Computed values

We ran DFT-r2SCAN on rutile-type SiO2 and found that its structural energy difference relative to the C2 form is 92.45 meV per atom.